Simulation summary

Crystal	System	Functional	Remark	O-Al ICOHP (avg.), added O attached to 3 Al [eV]	Mean BO(O–Al) by ICOBI, added O bonded to 3 Al
initially bare Al(111), after adsorbing 21.8 O per nm²	0.83 nm² cell	r2SCAN+rVV10	a rebuilt layer, which a real surface needn't reach; from a provisional projection	-5.73	0.52